Simulation summary

compound & space group & method & result \\
\hline
Rb3NaU3S8 & R-3m & r2SCAN+rVV10 & sizes of spin moments (with spin-orbit coupling, U) 1.78 μB; net spin moment (with spin-orbit coupling) 5.67 μB per formula unit \\
K6NpO6 & R-3 & r2SCAN+U & sizes of spin moments (with spin-orbit coupling, Np) 1.02 μB; net spin moment (with spin-orbit coupling) 0.95 μB per formula unit \\
Pu2Br3Cl & C2/m & r2SCAN+rVV10 & sizes of spin moments (with spin-orbit coupling, Pu) 5.24 μB; net spin moment (with spin-orbit coupling) 11.73 μB per formula unit \\
VTlAsI$_6$ & P312, trigonal & r2SCAN+U+rVV10 & sizes of spin moments (with spin-orbit coupling, V) 2.66 μB \\
PuScO$_3$ & Pnma, orthorhombic & DFT (r2SCAN) & sizes of spin moments (with spin-orbit coupling, Pu) 4.19 μB; net spin moment (with spin-orbit coupling) 4.85 μB per formula unit \\
PuCuCaS$_3$ & Cmcm, orthorhombic & DFT (r2SCAN) & sizes of spin moments (with spin-orbit coupling, Pu) 4.51 μB; net spin moment (with spin-orbit coupling) 4.84 μB per formula unit \\
AuV$_6$Ge & Pm$\bar{3}$, cubic & DFT (r2SCAN) & sizes of spin moments (with spin-orbit coupling, V) 1.09 μB \\
UY$_2$Rb$_3$Te$_6$ & C2/m, monoclinic & r2SCAN+rVV10 & sizes of spin moments (with spin-orbit coupling, U) 2.69 μB; net spin moment (with spin-orbit coupling) 2.89 μB per formula unit \\
IrRuMnHf & F$\bar{4}$3m, cubic & DFT (r2SCAN) & sizes of spin moments (with spin-orbit coupling, Mn) 3.89 μB; sizes of spin moments (with spin-orbit coupling, Ru) 0.28 μB; sizes of spin moments (with spin-orbit coupling, Ir) 0.23 μB; net spin moment (with spin-orbit coupling) 4.25 μB per formula unit \\
PtPdRhFe & I$\bar{4}$m2, tetragonal & DFT (r2SCAN) & sizes of spin moments (with spin-orbit coupling, Fe) 3.44 μB; sizes of spin moments (with spin-orbit coupling, Rh) 0.98 μB; sizes of spin moments (with spin-orbit coupling, Pd) 0.42 μB; sizes of spin moments (with spin-orbit coupling, Pt) 0.48 μB; net spin moment (with spin-orbit coupling) 5.11 μB per formula unit \\
CoFr$_2$Se$_2$ & Ibam, orthorhombic & r2SCAN+rVV10 & sizes of spin moments (with spin-orbit coupling, Co) 2.31 μB \\
TiAuAl & P63/mmc & DFT (r2SCAN) & sizes of spin moments (with spin-orbit coupling, Ti) 0.79 μB \\
WRb$_2$Cl$_4$F$_2$ & C2/m, monoclinic & r2SCAN+U+rVV10 & sizes of spin moments (with spin-orbit coupling, W) 0.85 μB \\
CuPt$_4$PdCo$_2$ & P4mm, tetragonal & DFT (r2SCAN) & sizes of spin moments (with spin-orbit coupling, Co) 2.22 μB; sizes of spin moments (with spin-orbit coupling, Pd) 0.15 μB; net spin moment (with spin-orbit coupling) 5.50 μB per formula unit \\
RhCoAc$_2$O$_6$ & P2$_1$/c, monoclinic & r2SCAN+U & sizes of spin moments (with spin-orbit coupling, Co) 2.60 μB; sizes of spin moments (with spin-orbit coupling, Rh) 0.56 μB; net spin moment (with spin-orbit coupling) 3.98 μB per formula unit \\
Co$_6$Ta$_7$ & R$\bar{3}$m, rhombohedral & DFT (r2SCAN) & sizes of spin moments (with spin-orbit coupling, Co) 0.69 μB; net spin moment (with spin-orbit coupling) 1.22 μB per formula unit \\
V3CSb & Cmcm & DFT (r2SCAN) & sizes of spin moments (with spin-orbit coupling, V) 0.73 μB \\
Ir$_4$TiLa$_2$P$_3$ & P$\bar{4}$m2, tetragonal & DFT (r2SCAN) & sizes of spin moments (with spin-orbit coupling, Ti) 0.00 μB \\
UTe2Br2 & P-1 & r2SCAN+rVV10 & sizes of spin moments (with spin-orbit coupling, U) 2.02 μB \\
NaLiMnTe2 & P3m1 & r2SCAN+rVV10 & sizes of spin moments (with spin-orbit coupling, Mn) 4.34 μB \\
CePd2Sn2 & P21/m & DFT (r2SCAN) & sizes of spin moments (with spin-orbit coupling, Ce) 1.02 μB \\
Yb(CO$_3$)(OH) & P2$_1$2$_1$2$_1$, orthorhombic & DFT (r2SCAN) & sizes of spin moments (with spin-orbit coupling, Yb) 0.86 μB; net spin moment (with spin-orbit coupling) 0.92 μB per formula unit \\
Pt$_4$Co$_3$Fe$_2$ & C2/m, monoclinic & DFT (r2SCAN) & sizes of spin moments (with spin-orbit coupling, Fe) 3.31 μB; sizes of spin moments (with spin-orbit coupling, Co) 2.08 μB; sizes of spin moments (with spin-orbit coupling, Pt) 0.38 μB; net spin moment (with spin-orbit coupling) 13.71 μB per formula unit \\
NpCaNa$_2$F$_8$ & I$\bar{4}$m2, tetragonal & DFT (r2SCAN) & sizes of spin moments (with spin-orbit coupling, Np) 2.52 μB; net spin moment (with spin-orbit coupling) 2.88 μB per formula unit \\